GeLa6N4 in Cmcm, no. 63
functional: DFT (r2SCAN)
formation energy: -1.31 eV/atom